Co2LuB6 in Immm, compare: mixture by PBEsol against the same mixture => energy in PBEsol above the mixture of its competing phases 50 meV per atom
ReO3Br in Cm, compare: mixture by PBEsol against the same mixture => energy in PBEsol above the mixture of its competing phases 162 meV per atom
TaYN2 in P6_3/mmc, compare: mixture by PBEsol against the same mixture => energy in PBEsol above the mixture of its competing phases -32 meV per atom
CuRh2Si in Fm-3m, compare: mixture by PBEsol against the same mixture => energy in PBEsol above the mixture of its competing phases 1 meV per atom
KRh4Zn2P2 in P4/mmm, compare: mixture by PBEsol against the same mixture => energy in PBEsol above the mixture of its competing phases 54 meV per atom
Na2SO3 in P-3, compare: mixture by PBEsol against the same mixture => energy in PBEsol above the mixture of its competing phases 53 meV per atom
GeF2 in P2_12_12_1, compare: mixture by PBEsol against the same mixture => energy in PBEsol above the mixture of its competing phases -13 meV per atom
Fe2TiO5 in Cmcm, compare: mixture by PBEsol against the same mixture => energy in PBEsol above the mixture of its competing phases 66 meV per atom